DFT results

Formula & Space group & System & Method & Remark & Result \\
\hline
TiMo2S5Se & P3m1 & - & vdW-DF2 & - & D(E) averaged from about 0.2 eV below to about 0.2 eV above E$_{F}$ 0.305 states/eV per atom \\
Au$_{3}$Ni & P4/mmm, tetragonal & - & WC & - & D(E) averaged from about 0.2 eV below to about 0.2 eV above E$_{F}$ 0.644 states/eV per atom \\
AuZrGe$_{2}$ & P4/mmm, tetragonal & - & DFT-PBEsol & doubtful: the k-mesh, or the interpolation on it, may be too coarse & D(E) averaged from about 0.2 eV below to about 0.2 eV above E$_{F}$ 0.414 states/eV per atom \\
InGa$_{2}$N$_{2}$As & P3m1, trigonal & - & SOGGA & - & D(E) averaged from about 0.2 eV below to about 0.2 eV above E$_{F}$ 0.121 states/eV per atom \\
PtNb$_{2}$ & I4/mcm, tetragonal & (001) biaxial strain, ε = +1.6% & HISS+SOC & - & D(E) averaged from about 0.2 eV below to about 0.2 eV above E$_{F}$ 0.548 states/eV per atom; strain-induced change in total energy 14.07 meV atom⁻¹; avg. in-plane stress (+ = tension) 7.887 GPa \\
SnCoMg$_{2}$ & P6$_{3}$/mmc, hexagonal & - & BLYP & - & D(E) averaged from about 0.2 eV below to about 0.2 eV above E$_{F}$ 0.558 states/eV per atom \\
NbPtAl2 & P4/mmm & +1.5% uniaxial strain along [001], other dimensions held & DFT-r2SCAN & - & D(E) averaged from about 0.2 eV below to about 0.2 eV above E$_{F}$ 0.443 states/eV per atom; average Fermi velocity 4.538 10⁵ m/s; strain-induced change in total energy 2.048 meV atom⁻¹; tension-positive uniaxial stress 2.632 GPa \\
CuSrGe & P6$_{3}$/mmc, hexagonal & (11$\bar{2}$0) biaxial strain, ε = -0.8% & DFT (LDA) & - & D(E) averaged from about 0.2 eV below to about 0.2 eV above E$_{F}$ 0.816 states/eV per atom; strain-induced change in total energy 0.855 meV atom⁻¹; avg. in-plane stress (+ = tension) -0.642 GPa \\